DFT results

ordered GaP0.2As0.4Sb0.4(11-20) slab (space group R3m), slab thickness = 8.2 Å by DFT-LDA (remark: doubtful: it includes the strain energy of another functional's geometry) -> surface energy per unit area 0.66 J/m^2
AuCuSn2(11-20) slab (space group P-6m2), slab thickness = 4.2 Å by PET-OMat-S (machine-learned potential) -> surface energy per unit area 0.64 J/m^2
PbCdTe2(11-20) slab (space group R-3m), slab thickness = 11.2 Å by RPBE (remark: doubtful: it includes the strain energy of another functional's geometry) -> surface energy per unit area 0.26 J/m^2
HfTi2NbN4 (space group C2/m), (010) surface, 4.6 Å film by r2SCAN+SOC (remark: doubtful: it includes the strain energy of another functional's geometry) -> surface energy per unit area 2.92 J/m^2